Compound	Case	Functional	Aluminum-oxygen distance in the activated complex (bond being broken) [Å]	ν‡ (magnitude of the imaginary frequency, fixed slab) [cm⁻¹]	ΔZPE‡ (forward) [eV]
the reaction Al(CH3CH(CH2)CH3)(acac)* → Al(CH3CH(CH2)CH3)* + acac* on Al-terminated NiAl(100)	acac: acetylacetonate	rev-vdW-DF2	2.81	7	0.01